1. Si(100)-(2×1) with the dangling bond of every dimer atom saturated by one H, surface Si atom (bonded to 3 Si, and to Al of the adsorbate; 0.1 Å above the adsorbate-free surface's top heavy atom) beside the adsorbed product of the step Si-H* + AlEt3 → Si-AlEt2* + C2H6, 0.85 nm⁻² coverage: r2SCAN ΔSCF on r2SCAN+rVV10 geometries (remark: its lab check passed, but had no case like this; the product may have lower forms) core-level Si 2p3/2 binding energy (from the vacuum level of the adsorbate-free surface, calibrated to one measured line) 103.65 eV, core-level Si 2p3/2 binding-energy shift (relative to the substrate's own line) -0.20 eV, initial-state part of the Si 2p3/2 shift (relative to the substrate's own line) -0.29 eV, final-state (screening) part of the Si 2p3/2 shift (relative to the substrate's own line) 0.09 eV